{"formula": "SrCoNiP2", "sg": "I-4m2", "xc": "LDA", "mean density of states in a window of roughly ±0.2 eV centred on EF [states/eV per atom]": 0.835, "maximum site-projected spin moment [μ_B]": 0.000}
{"formula": "RbAgO2", "sg": "C2/c, No. 15", "case": "(100) face, 16.3 Å film", "xc": "HISS", "remark": "doubtful: it includes the strain energy of another functional's geometry", "specific surface energy [J/m²]": 0.48}
{"formula": "LiCu2SbS4", "sg": "Pc, No. 7", "xc": "PBEsol", "ΔE_mix vs. Pmn21 Cu3SbS4 and Pmn21 Li3SbS4 [meV atom⁻¹]": 4.086}
{"formula": "Ba2O", "sg": "P4/nmm, No. 129", "case": "(100) face, 5.1 Å film", "xc": "r2SCAN", "mean NN distance [Å]": 2.406, "slab thickness between the outermost nuclei [Å]": 2.851, "minimum atomic pair distance r_min [Å]": 2.395}
{"formula": "CsRbH2Br2Cl2", "sg": "C2, No. 5", "xc": "PBEsol", "bulk modulus K [GPa]": 12}
{"formula": "MoCo3Si3Ge", "sg": "P1, No. 1", "xc": "r2SCAN", "average volume per atom [Å³/atom]": 12.1}
{"formula": "Sn2GeSiO8", "sg": "Imm2", "xc": "HSE06", "unit-cell parameter a [Å]": 6.417, "lattice constant b [Å]": 6.449, "lattice parameter c [Å]": 5.956, "density [g/cc]": 6.280, "mean NN distance [Å]": 1.850, "minimum atomic pair distance r_min [Å]": 1.754}
{"formula": "NiAu3", "sg": "P4/mmm, No. 123", "xc": "PBEsol", "formation energy from the elements [eV per atom]": 0.04}